Calculated properties

| crystal | case | functional | remark | result |
|---|---|---|---|---|
| graphite (0001) substrate | one impact of a neutral 48 eV Ar atom, incident along the normal, aimed at a point 0.1 Å from the highest C atom, on a line that passes 0.10 Å from C at the top and 1.36 Å from C at the top, slab at 0 K, depths below the host's highest atom, negative above it | r2SCAN molecular dynamics | one trajectory, not a mean | depth of the projectile at t = 0.9 fs -3.42 Å; depth of the projectile at t = 5.1 fs -2.77 Å; depth of the projectile at t = 9.4 fs -2.12 Å; depth of the projectile at t = 14 fs -1.48 Å; depth of the projectile at t = 18.3 fs -0.98 Å; depth of the projectile at t = 20.5 fs -0.80 Å |
| bare W(100) | one impact of a neutral 8 eV He atom, incident along the normal, on a line that passes 1.36 Å from W at the top and 1.23 Å from W 1.5 Å below the top, slab at 0 K, depths below the host's highest atom, negative above it | r2SCAN molecular dynamics | one trajectory, not a mean | depth of the projectile at t = 25.4 fs 0.34 Å; depth of the projectile at t = 31 fs 0.14 Å; depth of the projectile at t = 38.9 fs -0.63 Å; depth of the projectile at t = 46.7 fs -1.74 Å; depth of the projectile at t = 50.3 fs -2.32 Å; depth of the projectile at t = 57.5 fs -3.48 Å |
| F-Si(100)(2×1) with one Si-F bond on each dimer atom | one impact of a neutral 15 eV Ar atom, incident along the normal, on a line that passes 1.31 Å from Si 2.5 Å below the top and 0.63 Å from Si 3.9 Å below the top, slab at 0 K, depths below the host's highest atom, negative above it | r2SCAN molecular dynamics | one trajectory, not a mean | depth of the projectile at t = 48.8 fs -0.12 Å; depth of the projectile at t = 57.7 fs 0.52 Å; depth of the projectile at t = 68.5 fs 1.14 Å; depth of the projectile at t = 82.6 fs 1.65 Å; depth of the projectile at t = 157.6 fs 0.63 Å; depth of the projectile at t = 211.6 fs -1.32 Å |
| bare Cu(111) | one impact of a neutral 25 eV H atom, incident along the normal, on a line that passes 0.71 Å from Cu at the top and 1.90 Å from Cu at the top, slab at 0 K, at the moment of the greatest force on the projectile | r2SCAN molecular dynamics | the slab is thin for this impact; one trajectory, not a mean; leaves out the loss to the electrons, which may be larger | depth z of the projectile (z = 0 at the topmost host atom, z > 0 below) 8.72 Å |
| single-layer MoS2 nanosheet | one impact of a neutral 15 eV Ar atom, perpendicular impact on a slab at 0 K, lateral offsets of 1.44 and 1.89 Å from two uppermost S atoms, depth positive below the highest host atom and negative above | r2SCAN molecular dynamics | one trajectory, not a mean | depth of the projectile at t = 1.3 fs -3.44 Å; depth of the projectile at t = 8.9 fs -2.79 Å; depth of the projectile at t = 16.6 fs -2.14 Å; depth of the projectile at t = 24.8 fs -1.50 Å; depth of the projectile at t = 32.7 fs -1.00 Å; depth of the projectile at t = 38 fs -0.77 Å |
| rearranged a-Si3N4 slab with NH2 and NH species | one impact of a neutral 15 eV Ar atom, incident along the normal, aimed at a point 0.1 Å from the highest Si atom, on a line that passes 0.60 Å from H 0.7 Å above the top and 0.66 Å from N at the top, slab at 0 K, depths below the host's highest atom, negative above it | r2SCAN molecular dynamics | one trajectory, not a mean; a learned potential made the glass | depth of the projectile at t = 1.3 fs -3.67 Å; depth of the projectile at t = 8.8 fs -3.03 Å; depth of the projectile at t = 16.3 fs -2.40 Å; depth of the projectile at t = 24.8 fs -1.75 Å; depth of the projectile at t = 29 fs -1.48 Å; depth of the projectile at t = 36.1 fs -1.12 Å |
| bare Pt(111) | one impact of a neutral 14.3 eV Xe atom, incident at 45° from the normal, on a line that passes 1.71 Å from Pt at the top and 0.47 Å from Pt at the top, slab at 0 K, depths below the host's highest atom, negative above it | r2SCAN molecular dynamics | one trajectory, not a mean | depth of the projectile at t = 1.3 fs -4.37 Å; depth of the projectile at t = 16.5 fs -3.87 Å; depth of the projectile at t = 30.6 fs -3.41 Å; depth of the projectile at t = 44.8 fs -2.95 Å; depth of the projectile at t = 59 fs -2.49 Å; depth of the projectile at t = 73.7 fs -2.06 Å |
| bare monoclinic HfO2(-111) | one impact of a neutral 15 eV Ar atom, incident along the normal, aimed at a point 0.1 Å from the highest atom, which is O, on a line that passes 0.10 Å from O at the top and 1.82 Å from Hf 0.9 Å below the top, slab at 0 K, depths below the host's highest atom, negative above it | r2SCAN molecular dynamics | one trajectory, not a mean | depth of the projectile at t = 93.8 fs -1.77 Å; depth of the projectile at t = 120.8 fs -2.41 Å |